DFT results

At the r2SCAN on r2SCAN+rVV10 geometries level, a surface N atom (bonded to Ta, and to C of the adsorbate; 1.6 Å above the adsorbate-free surface's top heavy atom) beside reacted CO (turned into CNO (with N from the slab, on Ta)) on structurally distorted (100)-oriented cubic TaN with a bare surface (coverage 0.65 per nm²) (remark: the thin slab distorts; the surface is metastable, as it has a lower form; includes a rearrangement of the slab; other products may be lower) shows a ground-state Bader charge of N of -1.38 e and a Bader charge on core-ionised N, counting the hole's positive charge of -1.19 e.

According to r2SCAN on r2SCAN+rVV10 geometries, an N atom (bonded to 2 C and Sn, and to Si of the surface) of intact adsorbed Sn(NMe2)4 on bare Si(100), with buckled dimers (p(2×2)) (coverage 0.85 per nm²) (remark: at best metastable, as a reacted form is lower) has a ground-state Bader charge of N of -1.41 e, a Bader charge on core-ionised N, counting the hole's positive charge of -1.28 e and a Bader electrons gained by the adsorbate upon core-hole creation (overestimates the charge transfer) of 0.26.

At the r2SCAN on r2SCAN+rVV10 geometries level, an N atom (bonded to 2 C and Sn; one of 2 alike) of intact adsorbed Sn(NMe2)4 on bare Ir(111) (coverage 0.98 per nm²) (remark: partly dissociated, with a bond stretched by over 18%; at best metastable, as a reacted form is lower) shows a ground-state Bader charge of N of -1.25 e, a Bader charge on core-ionised N, counting the hole's positive charge of -1.18 e and a Bader electrons gained by the adsorbate upon core-hole creation (overestimates the charge transfer) of 0.69.

According to r2SCAN on r2SCAN+rVV10 geometries, an N atom (in C6H20AlN3; bonded to 2 C and Al) of reacted Al(NMe2)3 (turned into C6H20AlN3 (with H2 from the slab, on O)) on amorphous SiO2 with a surface OH density of 4.1 nm⁻² (coverage 0.69 per nm²) (remark: one small patch, and a learned potential made the glass; the surface is metastable, as it has a lower form; other products may be lower) has a ground-state Bader charge of N of -1.52 e, a Bader charge on core-ionised N, counting the hole's positive charge of -1.30 e and a Bader electrons gained by the adsorbate upon core-hole creation (overestimates the charge transfer) of 0.07.

At the r2SCAN on r2SCAN+rVV10 geometries level, an N atom (in C6H6N; bonded to H and C, and to Ga of the surface) of the adsorbed product of the step OH* + aniline → NHPh* + H2O on (010) β-Ga2O3 hydroxylated to 5.8 bridging and 5.8 terminal OH/nm² (coverage 0.73 per nm²) (remark: the product may have lower forms) shows a ground-state Bader charge of N of -1.41 e, a Bader charge on core-ionised N, counting the hole's positive charge of -1.28 e and a Bader electrons gained by the adsorbate upon core-hole creation (overestimates the charge transfer) of 0.26.

According to r²SCAN, an N atom (bonded to 5 Ti at 2.06 to 2.15 Å; 3.1 Å from the defect's centre; in the electrode's outer plane) at F on O's site (1.9 Å into the amorphous HfO2 from the electrode's outer plane) in a stack of amorphous HfO2 film with TiN(001) top and bottom electrodes and 5.2 × 10¹⁴ cm⁻² of extra oxygen (remark: one small model of the interface; the stack has a lower, rebuilt form) has a ground-state Bader charge of N of -1.70 e.

At the r2SCAN on r2SCAN+rVV10 geometries level, a surface N atom (bonded to H and 2 Si; donating an H bond to N; 1.7 Å below the adsorbate-free surface's top heavy atom) beside reacted CF3COOH (split into C2F3O2 (on Si) and H (on N)) on a-Si3N4 with 4.3 NH2 sites and 4.3 NH sites per nm² of surface (coverage 0.86 per nm²) (remark: one small patch, and a learned potential made the glass; the surface is metastable, as it has a lower form; other products may be lower) shows a ground-state Bader charge of N of -2.04 e and a Bader charge on core-ionised N, counting the hole's positive charge of -1.59 e.

At the r2SCAN on r2SCAN+rVV10 geometries level, an N atom (in C6H17N2OZr; bonded to 2 C and Zr, and to Ga of the surface) of the adsorbed product of the step O-Zr(NEtMe)3* + H2O → O-Zr(NEtMe)2(OH)* + HNEtMe (earlier: Zr(NEtMe)4 binds at O-H and loses NEtMe as HNEtMe) on amorphous InGaZnO4 with a surface OH density of 6.9 nm⁻² (coverage 0.86 per nm²) (remark: one small patch, and a learned potential made the glass; the surface is metastable, as it has a lower form; the product may have lower forms) shows a ground-state Bader charge of N of -1.25 e, a Bader charge on core-ionised N, counting the hole's positive charge of -1.19 e and a Bader electrons gained by the adsorbate upon core-hole creation (overestimates the charge transfer) of 0.30.

According to r2SCAN on r2SCAN+rVV10 geometries, an N atom (bonded to 2 H and N, and to Si of the surface) of intact adsorbed N2H4 on bare (010) surface of NiSi (space group Pnma, b < a and b < c) (coverage 0.89 per nm²) (remark: the thin slab distorts; the surface is metastable, as it has a lower form; at best metastable, as a reacted form is lower) has a ground-state Bader charge of N of -1.09 e, a Bader charge on core-ionised N, counting the hole's positive charge of -1.14 e and a Bader electrons gained by the adsorbate upon core-hole creation (overestimates the charge transfer) of 0.45.

At the r²SCAN level, a N interstitial complexed with a Si-for-Ga substitution in wurtzite GaN (P63mc) (charge 0, atom: N with 1 N at 1.44 Å, 1 Si at 1.66 Å and 1 Ga at 1.86 Å, part of the defect) shows a ground-state Bader charge of N of -1.41 e and a change in N Bader charge relative to the perfect crystal of 0.20 e.

According to r2SCAN on r2SCAN+rVV10 geometries, an N atom (in C4H12N2Si; bonded to 2 C and Si, and to Rh of the surface) of reacted SiH2(NMe2)2 (split into C4H12N2Si (on Rh) and 2 × H (on Rh)) on bare Rh(111) (coverage 1.01 per nm²) (remark: other products may be lower) has a ground-state Bader charge of N of -1.41 e, a Bader charge on core-ionised N, counting the hole's positive charge of -1.29 e and a Bader electrons gained by the adsorbate upon core-hole creation (overestimates the charge transfer) of 0.72.

According to r²SCAN, a missing B atom in hexagonal BN (at the measured lattice, charge -3) has a N Bader charge (one atom, 1.8 Å from the defect center) of -2.19 e, an average Bader charge of 2 N atoms 1.9 Å from the defect center of -2.18 e, an average Bader charge of 4 B atoms 2.5 Å from the defect center of 2.22 e, an average Bader charge of 2 B atoms 2.6 Å from the defect center of 2.21 e, an average Bader charge of 3 N atoms 2.8 Å from the defect center of -2.21 e and a B Bader charge (one atom, 2.8 Å from the defect center) of 2.24 e.